Simulation summary

O on C's site next to O on C's site in 3C-SiC (F-43m) (3C polytype, charge +2, Cs symmetry) was studied in RPBE at r²SCAN's lattice, where its mean distance from O to 3 Si neighbours (for the defect's O with the shorter distance to its nearest Si) equals 1.818 Å and its mean distance from O to 3 Si neighbours (for the defect's O with the longer distance to its nearest Si) equals 1.873 Å.